Computed values

HSE06-D3(BJ)//r2SCAN+rVV10 predicts that the reaction Hf(CH3COO)3* + F* → Hf vacancy + HfF(CH3COO)3(g) at a top Hf atom (originally bonded to already come out onto the surface, 6.3 Å from its site, and has 6 F) on fluorinated monoclinic HfO2(-111), with 18.3 F per nm² (in a rebuilt form of the surface, 1.31 nm² cell) (remark: not checked against measurements; includes a rearrangement of the surface; the surface has many rebuilt forms, and lower ones may exist; the surface is metastable, as it has a lower form) has a desorption energy of the etch product of 4.18 eV.